[r²SCAN+rVV10] SiMe3F adsorbed on bare NiSi(010), in the setting Pnma, whose b is the shortest axis, coverage 0.89 per nm², intact (remark: the thin slab distorts; the surface is metastable, as it has a lower form; at best metastable, as a reacted form is lower in r2SCAN+rVV10): shortest adsorbate–surface F–Ni distance = 2.25 Å, largest-magnitude change in Si-F bond length on adsorption (signed) = 0.032 Å